Simulation summary

We ran r²SCAN+rVV10 on CdMg3Te4 in P-43m and found that its density is 4.29 g cm⁻³, its signed distance to the hull of all other phases (positive above) is 2 meV atom⁻¹ and its crystal binding energy relative to isolated atoms is 3.00 eV per atom. When BaMgTe2 in Pnma is calculated with r²SCAN+rVV10, the magnetic moment per atom is 0.00 μB per atom. We ran r2SCAN meta-GGA on Mg2Cd3Se5 in Cmc21 and found that its ΔEf is -1.05 eV per atom. When Ce3Os in Pnma is calculated with r2SCAN meta-GGA, the calculated band gap Eg is 0.00 eV. We ran HSE06 hybrid DFT on Cr2UO6 in P-31m (remark: without scattering by spins) and found that its a-axis lattice thermal conductivity at 300 K (BTE, HSE06) is 23.81 W/(m·K), its HSE06 phonon thermal conductivity in the b direction at 300 K from Boltzmann transport theory is 23.81 W/(m·K), its κL along c at 300 K (HSE06, phonon BTE) is 25.86 W/(m·K), its average isotopically pure lattice thermal conductivity at 300 K (BTE, HSE06) is 24.59 W/(m·K) and its highest principal lattice thermal conductivity at 300 K from the Peierls–Boltzmann equation with the HSE06 hybrid functional is 25.86 W/(m·K). We ran BSE on r²SCAN on Al2CS in P-3m1 and found that its X-ray linear dichroism (XLD) at the carbon K edge is 1.20 Mb and its redshift of the first carbon K-edge peak from the conduction band onset by the Bethe-Salpeter equation is -1.3 eV. We ran r2SCAN meta-GGA on Ge2Pt3 in Cmcm and found that its B0 is 188 GPa. When Ca7O19W4 in C2/m is calculated with r²SCANh, the volume is 12.0 Å3/atom. When the (211) surface plane of Co3Sn7 in Im-3m (spin-unpolarized) is calculated with r2SCAN meta-GGA, the surface energy per unit area is 0.60 J m⁻². We ran GGA-PBEsol on the (11-26) surface plane of HgRh4Y3 in R-3m and found that its surface energy per unit area is 1.60 J m⁻². When HfSBr in R3m is calculated with r²SCAN+rVV10, the transparency bandwidth above the lowest plasmon energy is 1.03 eV, the spectral bandwidth of optical hyperbolicity is 0.33 eV, the chroma C* is 5, the L* is 59, the colour coordinate a* is -3 and the b* color value (+ yellow, − blue) is -4. When indium(III) oxide in Pbcn is calculated with Boltzmann equation in r²SCAN, the fractional contribution of intermode tunnelling to κph at T = 300 K from the phonon Boltzmann equation in r2SCAN is 4.00 %, the lattice thermal conductivity anisotropy ratio κ_max/κ_min at 300 K (BTE, r2SCAN) is 1.02, the worst-direction phonon thermal conductivity kph at 300 K (Boltzmann transport, r2SCAN) is 11.72 W/(m·K), the ⟨Γ/ω⟩ (phonon BTE, r2SCAN, 300 K) is 1.90 %, the orientation-averaged phonon thermal conductivity at 300 K from r²SCAN Boltzmann transport calculations is 11.83 W/(m·K) and the mean phonon thermal conductivity κph at 300 K and 20 nm grain size calculated with the r2SCAN functional is 3.83 W/(m·K). Experimentally, In2O3 (Ia-3) has a thermal conductivity of 10 W/(m K) (300 K). When Zr3BeO in Cmcm is calculated with r2SCAN meta-GGA, the volume is 15.9 Å3/atom. We ran GGA-PBEsol on the (001) surface plane of chalcopyrite GeSb2Zn in I-42d and found that its surface energy per unit area is 0.61 J m⁻². When the (10-1) surface plane of LaNaO6SbSc in Pc is calculated with r2SCAN meta-GGA, the surface energy per unit area is 1.41 J m⁻². We ran HSEsol on HgK2SnTe4 in I-42m (remark: without LO-TO splitting) and found that its highest phonon wavenumber at q = 0 (without LO–TO splitting) is 198 cm⁻¹. We ran r2SCAN meta-GGA on As6O6S2 in P-1 and found that its rigidity modulus is 4 GPa and its Young modulus is 10 GPa. We ran Boltzmann equation in r²SCAN+rVV10, with Cu's mass set to 107.9 on AgCuIn2Te2Se2 in C2 (temperature: 300, mass of: Cu, mass: 107.9) and found that its wave-like tunneling fraction of the lattice thermal conductivity at 300 K from the Boltzmann transport equation in r2SCAN with the mass of one element altered is 4.37 %, its Γ_4ph/Γ_total of heat-carrying phonons at 300 K (r2SCAN, BTE, mass of one element changed) is 25.8 %, its κ-weighted median phonon MFP at 300 K with mass substitution on one element (Boltzmann transport, r2SCAN meta-GGA) is 97.6 nm, its r2SCAN phonon thermal conductivity in the a direction at 300 K from Boltzmann transport theory with one element's mass artificially altered is 2.11 W/(m·K), its phonon thermal conductivity along the b axis at T = 300 K from r²SCAN Boltzmann transport calculations with the mass of one atomic species modified is 1.87 W/(m·K) and its κL along c at 300 K (r2SCAN BTE, mass of one atomic species changed) is 2.31 W/(m·K). When Pd4Au in I4/m is calculated with r2SCAN meta-GGA, the rigidity modulus is 47 GPa and the Young modulus is 129 GPa. We ran r2SCAN meta-GGA on In3Mg2Pd3 in R-3m and found that its density is 7.38 g cm⁻³, its signed distance to the hull of all other phases (positive above) is 24 meV atom⁻¹, its crystal binding energy relative to isolated atoms is 3.43 eV per atom and its DOS(EF) is 0.38 per eV per atom. We ran r²SCAN+rVV10 on the (100) surface plane of BaMnTe2 in Pnma and found that its surface energy per unit area is 0.49 J m⁻². When the (0001) surface plane of Co3CuSc2 in R-3m is calculated with r2SCAN meta-GGA, the E_vac − EF is 3.08 eV. We ran Boltzmann equation in r²SCAN+rVV10 on Mg2CdTe3 in Imm2 (temperature: 300) and found that its orientation-averaged phonon thermal conductivity at 300 K from r²SCAN Boltzmann transport calculations is 5.42 W/(m·K), its worst-direction phonon thermal conductivity kph at 300 K (Boltzmann transport, r2SCAN) is 4.90 W/(m·K), its lattice thermal conductivity anisotropy ratio κ_max/κ_min at 300 K (BTE, r2SCAN) is 1.27, its ⟨Γ/ω⟩ (phonon BTE, r2SCAN, 300 K) is 1.21 % and its fractional contribution of intermode tunnelling to κph at T = 300 K from the phonon Boltzmann equation in r2SCAN is 1.02 %. When O6SeY2 in P212121 is calculated with r2SCAN meta-GGA, the rigidity modulus is 72 GPa and the Young modulus is 186 GPa.